Simulation summary

At the GGA-PBEsol level, a 2D slab of antimony telluride shows a lowest optical phonon frequency at Γ (imaginary shown as negative) of 48.38 cm^-1.

According to GGA-PBE, wurtzite boron phosphide in No. 186 has an elastic stiffness constant C13 of 22.85 GPa, an elastic stiffness constant C33 of 451.1 GPa, an elastic stiffness constant C44 of 134.6 GPa, a Voigt-Reuss-Hill Poisson ratio ν_VRH of 0.124, a Vickers hardness (empirical model) of 24.61 GPa and a speed of sound (longitudinal, polycrystalline) of 11.34 km/s. Experiment gives BP (F-43m) a Poisson's ratio of 0.19 and a Vickers hardness of 33 GPa (indentation).

At the GGA-PBE level, WMo in Cmme (at 12 GPa) shows a density of electronic states g(E) within roughly 0.2 eV on either side of the Fermi level of 0.545 states/eV per atom and a mean magnitude of the group velocity on the Fermi surface of 7.595 10⁵ m/s.

At the rev-vdW-DF2 level, beta-tin selenide in No. 63 (remark: without LO-TO splitting) shows a highest optical phonon frequency at Γ of 159 cm^-1.

At the rigid-ion Morse (force field) level, Cu2O in Pn-3m (+0.8% biaxial strain in the (110) plane) shows a lowest optical phonon frequency at Γ (imaginary shown as negative) of -31.25 cm^-1.

At the GGA-PBEsol level, Hf2O8SiTi in No. 119 shows an elastic stiffness constant C33 of 441.9 GPa, an elastic stiffness constant C44 of 58.72 GPa, a Voigt-Reuss-Hill Poisson ratio ν_VRH of 0.338, a speed of sound (longitudinal, polycrystalline) of 6.884 km/s, a v_t (polycrystal) of 3.404 km/s and a Debye temperature derived from elastic moduli of 505.3 K.

At the r²SCAN level, Cd2Mg2SSeTe2 in No. 25 (+0.5% biaxial strain in the (001) plane) shows a CBM effective mass of 0.18 m_0.

According to GGA-PBEsol, alpha-scandium has a density of electronic states g(E) within roughly 0.2 eV on either side of the Fermi level of 1.932 states/eV per atom, a mean magnitude of the group velocity on the Fermi surface of 2.368 10⁵ m/s, an isotropically averaged Drude plasma energy of 3.943 eV, an ab-plane unscreened plasma frequency of 3.229 eV, an intraband plasma frequency ω_p (E ∥ c) of 5.078 eV and a product of resistivity and electron mean free path, averaged over directions of 8.727 10⁻¹⁶ Ω m².